DFT results

With r²SCAN, we obtain for CoIrGe2 in Pmn2_1 a ΔEf of -0.19 eV atom⁻¹.

With r²SCAN, we obtain for MgMn6In2Ga2Sn2 in P6/mmm a ΔEf of -0.08 eV atom⁻¹.

With r²SCAN, we obtain for TiFeAlC in P4/nmm a ΔEf of -0.51 eV atom⁻¹.

Calculations on CuNi3O4 in Cmmm with r2SCAN+U yield a ΔEf of -1.09 eV atom⁻¹.

With r2SCAN+rVV10, we obtain for TiNBr in Pca2_1 a ΔEf of -1.48 eV atom⁻¹.

With r2SCAN+rVV10, we obtain for cryolite-type K3YF6 in P2_1/c a ΔEf of -3.61 eV atom⁻¹.

With HSE06+D3, we obtain for NaSnF3 in P6_3mc a ΔEf of -2.52 eV atom⁻¹.

Calculations on TiNbI5 in P-1 with r2SCAN+D4 yield a ΔEf of -0.78 eV atom⁻¹.

Calculations on Sc2Co2In in P4/mbm with r²SCAN yield a ΔEf of -0.29 eV atom⁻¹.

Experiment gives CaSiF6 (tetragonal) a formation enthalpy of -2824 kJ/mol (298.15 K). With r2SCAN0, we obtain for CaSiF6 in R-3m a ΔEf of -3.84 eV atom⁻¹.

With r²SCAN, we obtain for RuMo2Se4 in P-1 (ISPIN = 1) a ΔEf of -0.68 eV atom⁻¹.

Calculations on HfVF6 in Fm-3m with GGA-PBE yield a ΔEf of -3.30 eV atom⁻¹.

Calculations on SrMnOF4 in P2_1 with r2SCAN+U yield a ΔEf of -3.13 eV atom⁻¹.

With GGA-PBE, we obtain for NaGd5S8 in I-4 a ΔEf of -2.01 eV atom⁻¹.

Calculations on Cs2ZnMnO4 in Pc with r2SCAN+U yield a ΔEf of -1.69 eV atom⁻¹.

Calculations on CaCoH5 in Immm with GGA-PBE yield a ΔEf of -0.22 eV atom⁻¹.